Calculated properties

* Ga5 In1 P1 Sb5 (Pmm2): PET-OMat-S (machine-learned potential) shear modulus (Hill average) 27.13 GPa, Young's modulus (Hill average) 67.92 GPa, Poisson's ratio (Hill average) 0.252, Vickers hardness (empirical estimate) 4.097 GPa, longitudinal speed of sound in a polycrystal 3.966 km/s, transverse speed of sound in a polycrystal 2.285 km/s
* B1 Ga1 N1 P1 (P3m1): PBEsol volume 12 Å³/atom
* Bi1 Cd1 F8 Sb1 (Cm): DD-RSH-CAM theoretical smallest direct gap 8.056 eV
* c-Zr₃N₄: PET-OMat-S (machine-learned potential) lowest optical phonon at the zone centre (negative if imaginary) 120.3 cm⁻¹
* Al2 Hf3 Zn1 (P4/mmm): r²SCAN resistivity from phonons at 300 K (in the basal plane) 27.36 μΩ cm, resistivity from phonons at 300 K (along c) 60.69 μΩ cm, electron-phonon coupling constant λ 0.734, electrons' mean free path at 300 K 3.478 nm
* C1 Lu4 S3 (I4/mmm): PBEsol volume 18 Å³/atom
* Hg2 Mg1 N4 W1 (I-42m): PBEsol (remark: doubtful) mean electronic relative permittivity 8.957, long-wavelength refractive index (mean over directions) 2.993
* Ga2 N3 Sc1 (Immm): LDA theoretical band gap 1.5 eV
* Pd2Ni (I4/mmm): SevenNet-l3i5 (machine-learned potential) (remark: doubtful: it relaxed to a cell whose proportions differ from the given one's by over 8%) lowest optical phonon at the zone centre (negative if imaginary) 126.9 cm⁻¹
* Cd1 Pb5 Se6 (C2/m): PBEsol mean distance from Pb to its 6 nearest neighbours 3.046 Å, mean distance from Cd to its 6 nearest neighbours 2.874 Å
* Al2 Co3 In1 (P4/mmm): PBEsol density of states within about 0.2 eV of the Fermi level 0.493 states/eV per atom, shear modulus (Hill average) 100.5 GPa, Young's modulus (Hill average) 253.7 GPa, elastic constant C11 297.9 GPa, elastic constant C12 104.0 GPa, elastic constant C13 134.7 GPa
* Al1 Cu1 Hg2 S3 Te1 (P1): BEEF-vdW formation energy -0.4 eV/atom